* wurtzite GaN (P63mc), As on N's site next to Sc on Ga's site, charge +2, spin 1, about Cs symmetry, nucleus: N with 4 Ga at 1.91 to 1.97 Å, 3.23 Å from the atom with the most spin, mean of 4 alike: PBEsol on HSE06 geometries ¹⁴N isotropic hyperfine coupling constant 2.52 MHz, nitrogen-14 anisotropic hyperfine parameter (A∥ − a)/2 2.21 MHz, CQ(¹⁴N) -0.38 MHz, N↑ − N↓ in the atom's Voronoi cell 0.091 electrons
* wurtzite AlN, Be_Al-V_N complex, charge -1, spin 1/2, about Cs symmetry, nucleus: N with 4 Al at 1.87 to 1.92 Å, 3.66 Å from the atom with the most spin, mean of 2 alike: DD-PBE0 on HSE06 geometries ¹⁴N isotropic hyperfine coupling constant 3.47 MHz, nitrogen-14 anisotropic hyperfine parameter (A∥ − a)/2 0.54 MHz, N↑ − N↓ in the atom's Voronoi cell 0.013 electrons
* h-BN (P6₃/mmc), Be_B-N_B complex, at the measured lattice, charge 0, spin 1/2, about Cs symmetry, nucleus: N with 1 N at 1.40 Å and 2 B at 1.46 to 1.51 Å, 1.4 Å from the atom with the most spin: r2SCAN on HSE06 geometries (remark: in a test radical the isotropic part was over 25% off the all-electron value) ¹⁴N isotropic hyperfine coupling constant 1.45 MHz, nitrogen-14 anisotropic hyperfine parameter (A∥ − a)/2 5.01 MHz